First-principles data

r2SCAN+rVV10 predicts that tetragonal FeLa2S4 (space group I-42d) has a D_calc of 4.77 g/cm^3, an energy relative to competing phases of 167 meV per atom and a cohesive energy Ec of 5.47 eV/atom. In the lab, FeLa2S4 (monoclinic superstructure) shows a density of 4.98 g/cm³ (X-ray density, X-ray diffraction).
r2SCAN predicts that the (010) surface of Cs2SiP2 (space group Ibam) has an ionisation energy of 1.89 eV.
r2SCAN gives an orthorhombic Al3Mn2Zn(203) slab (space group Pmma) a surface energy of 1.16 J/m2.
r2SCAN gives orthorhombic B6Lu2Ru (space group Pbam) a G of 203 GPa and a modulus of elasticity of 466 GPa.